DFT results

Task: estimate the r2SCAN on HSE06 geometries result for an In–Si defect pair (In_Hf–Si_Hf) in monoclinic hafnia (charge 0, spin 1/2, about C1 symmetry, nucleus: Hf with 7 O at 2.03 to 2.25 Å, 2.22 Å from the atom with the most spin) (remark: a lower, rearranged state exists; the isotropic part lacks core polarization).
Answer: isotropic ¹⁷⁷Hf hyperfine coupling a -19.7 MHz and axial ¹⁷⁷Hf hyperfine coupling b (A∥ = a + 2b) 0.63 MHz

Task: estimate the DD-PBE0 on HSE06 geometries result for a Ta–Y defect pair (Ta_Hf–Y_Zr) in ordered Hf0.5Zr0.5O2 in Pc (polar orthorhombic phase, Hf and Zr in alternate (001) planes, charge +1, spin 1/2, about C1 symmetry, nucleus: Hf with 7 O at 2.09 to 2.26 Å, 2.11 Å from the atom with the most spin) (remark: a lower, rearranged state exists; the isotropic part lacks core polarization).
Answer: isotropic ¹⁷⁷Hf hyperfine coupling a -18.1 MHz and axial ¹⁷⁷Hf hyperfine coupling b (A∥ = a + 2b) -0.58 MHz

Task: estimate the DD-PBE0 on HSE06 geometries result for a La–P defect pair (La_Hf–P_Si) in tetragonal HfSiO4 (hafnium orthosilicate) in I41/amd (charge +1, spin 1/2, about C2v symmetry, nucleus: Hf with 8 O at 2.08 to 2.34 Å, 2.15 Å from the atom with the most spin, mean of 2 alike) (remark: the isotropic part lacks core polarization).
Answer: isotropic ¹⁷⁷Hf hyperfine coupling a -15.4 MHz and axial ¹⁷⁷Hf hyperfine coupling b (A∥ = a + 2b) 2.76 MHz